Computed values

VIrRhCo (space group Pmmm, No. 47) / LDA / cell volume per atom: 12.2 Å³ per atom
YFe2GeP (space group I4mm, No. 107), +2.4% uniaxial strain along [110], other dimensions held / PBEsol / D(E) averaged from about 0.2 eV below to about 0.2 eV above E_F: 0.563 states/eV per atom / total energy per atom referenced to zero strain: 7.622 meV atom⁻¹ / tension-positive uniaxial stress: 7.033 GPa
Mn5Pt2PdNi2 (space group P4/mmm, No. 123) / MACE-MPA-0 (machine-learned potential) (remark: without LO-TO splitting) / highest-frequency Γ mode without LO–TO splitting: 242 cm^-1
C4Te6 (space group P2_1/c, No. 14) / PBEsol+D3(BJ) / m_e*: 0.62 m_e
Sc7Ni2Te2 (space group Imm2) / r2SCAN / calculated band gap: 0.00 eV
ZrSnSi2O8 (space group I-4), -3% biaxial strain in the (001) plane / HSE06+BSE / E_b^exc of the direct-exciton ground state: 0.619 eV / photon energy of the first optically allowed exciton resonance: 4.513 eV / E_onset (α = 10 μm⁻¹): 4.423 eV / reflectance R at λ = 589 nm: 11.51 % / real refractive index (589 nm): 2.027
Hg3Be2S5 (space group R3m), -3% uniaxial strain along [0001], other dimensions held / HSE06 / calculated band gap: 1.25 eV
K3RhO4 (space group I4/mmm, No. 139) / AM05 / calculated band gap: 0.00 eV
Ir3Fe (space group Cmcm, No. 63), +1% biaxial strain in the (001) plane / HSE06 / total magnetic moment per atom: 0.00 μB/atom
Ta2WVS8 (space group Imm2, No. 44) / r2SCAN+D3(BJ) / cell volume per atom: 18.6 Å³ per atom
Ti2MoNi (space group P4/mmm, No. 123) / revTPSS / formation energy from the elements: -0.26 eV atom⁻¹
La3Cu2Ga4 (space group C2/m, No. 12) / PBEsol / cell volume per atom: 21.4 Å³ per atom
tin ditelluride (SnTe2) (space group I4/mcm, No. 140) / PBEsol / cell volume per atom: 30.5 Å³ per atom
ordered Ru2Si0.5Ge0.5 (space group Pmn2_1, No. 31) / HSE06 / cell volume per atom: 13.2 Å³ per atom
CrB-type scandium monosilicide, at 8 GPa / HSEsol / calculated band gap: 0.00 eV [lab value: ScSi (Cmcm) at ambient pressure: band gap 0 eV (metallic, no gap)]
MnCo5Tl6 (space group Cmmm, No. 65), +2% biaxial strain in the (001) plane / PBEsol / maximum first-shell Co–neighbour separation r_max: 3.225 Å / perpendicular strain ε_⊥ along the (001) normal: -2.425 %